compound; case; method; remark; D_0 [eV]
the gas-phase dissociation SiH(NMe2)2 → Si(NMe2)2 + H; -; PBE0-D3(BJ)//ωB97X-D3(BJ); not checked against measurements; 1.93
cleavage of the C2H5–F bond in gas-phase C2H5F; parent molecule: fluoroethane; B2GP-PLYP-D3(BJ)//ωB97X-D3(BJ); not checked against measurements; 4.73
gas-phase dissociation InMe(NH3) → In(NH3) + CH3; -; ωB97M-V//ωB97X-D3(BJ); not checked against measurements; 2.30
dissociation of gaseous CuCl(NH2) into CuCl and NH2; -; CCSD(T)//ωB97X-D3(BJ); not checked against measurements; 2.30